{"compound": "amorphous InGaZnO4 quenched at 3 K/ps", "system": "O atom (bonded to 1 In, 2 Ga and 1 Zn; 3.79 Å from the defect) at an O vacancy holding one H (charge +1; as H on metal; the missing O was bonded to 3 Ga; nearest metals Ga at 1.6 Å, Ga at 2.1 Å, Ga at 2.7 Å, Ga at 2.8 Å and In at 3.3 Å)", "method": "DFT (r2SCAN)", "remark": "not checked against measurements; a learned potential made the glass; includes a lasting rearrangement of the glass; without the cell's charged background, about 0.2 eV higher per unit of positive charge; with the core hole its sign may differ", "initial-state O 1s binding-energy shift (relative to its element's mean in the defect-free film) [eV]": 0.24, "initial-state O 1s binding-energy shift (relative to the same atom without the defect) [eV]": -0.15}